* KBa2BiO5 in Immm: DFT (PBEsol) formation energy -1.94 eV per atom
* Ti$_{4}$Ru in R$\bar{3}$m: DFT (PBEsol) elastic constant C33 270.8 GPa, elastic constant C44 68.79 GPa, Poisson's ratio (Hill average) 0.302, longitudinal speed of sound in a polycrystal 6.213 km/s, transverse speed of sound in a polycrystal 3.310 km/s, elastic Debye temperature 441.9 K
* YAgSSe in Cmm2: rMS-RPBEl volume 23.6 Å³ per atom
* AgAlSiTeSe$_{3}$ in P1: DFT (PBEsol) (remark: doubtful) hole mass (harmonic mean over directions) 1.273 m_e
* BaCo$_{2}$Sn$_{2}$ in I4/mmm: DFT (PBEsol) transverse speed of sound in a polycrystal 1.766 km/s, elastic Debye temperature 210.5 K
* YTiN$_{2}$ in R$\bar{3}$m: DFT-LDA formation energy -2.04 eV per atom
* AgInTe2 in I-42m, +1% biaxial strain in the (110) plane, other dimensions held: vdW-DF-cx computed smallest direct gap 0.947 eV; vs observed: unstrained AgInTe2 (I-42d): smallest direct gap 1.12 eV (300 K, absorption)
* RaSrMgMoO$_{6}$ in F$\bar{4}$3m: DFT (PBEsol) volume 13.0 Å³ per atom
* SrZnAsI in R$\bar{3}$m: PET-OMat-S+D3(BJ) (machine-learned potential) lowest optical phonon at the zone centre (negative if imaginary) 28.03 cm⁻¹
* TiVGe$_{2}$Si$_{2}$ in C2: DFT (r2SCAN) density of states within about 0.2 eV of the Fermi level 0.349 states/eV per atom, Drude plasma energy (mean over directions) 3.778 eV, resistivity times mean free path, ρλ (mean over directions) 19.55 10⁻¹⁶ Ω m²
* Y$_{2}$Au$_{2}$Sn in Immm: MACE-MPA-0 (machine-learned potential) lowest optical phonon at the zone centre (negative if imaginary) 37.16 cm⁻¹
* BaSrAg$_{2}$P$_{2}$ in P$\bar{3}$m1: DFT (PBEsol) (remark: doubtful: the gap is so narrow that the bands may be crossed or inverted) computed band gap 0.04 eV
* SrCaAl$_{2}$Si$_{2}$O$_{8}$F$_{2}$ in C2, -2.25% biaxial strain in the (010) plane, other dimensions held: GW (G₀W₀@r2SCAN) computed band gap 8.54 eV
* phi-AgIn$_{2}$ in I4/mcm: PBEsol+SOC density of states within about 0.2 eV of the Fermi level 0.399 states/eV per atom
* AgIn2SnBi in P3m1: HISS computed band gap 0.00 eV
* CaLaAu2 in Fm-3m: optB88-vdW volume 25.2 Å³ per atom